First-principles data

formula	space group	case	observed	method	remark	result
tetragonal VRh2Sn intermetallic	#139	(1 0 0) facet, slab thickness = 8.0 Å	-	PBEsol	-	net magnetic moment 0.19 μB/atom
monoclinic GeNi4Si2SnTi4	#6	-	-	revPBE	doubtful: it includes the strain energy of another functional's geometry	formation energy -0.61 eV/atom
monoclinic ScIn2AlN4 (scandium indium aluminum nitride)	#12	neutral Vac_Sc, 32 atoms per supercell	-	r2SCAN	-	net spin moment of the cell 2.922 μB; largest spin moment on one atom 0.234 μB
rock-salt LiCl	Fm-3m	-	a = 5.14 Å (298 K)	r2SCAN	doubtful	lattice constant a 5.074 Å; mean distance to the nearest neighbour 2.537 Å; mean distance from Li to its 6 nearest neighbours 2.537 Å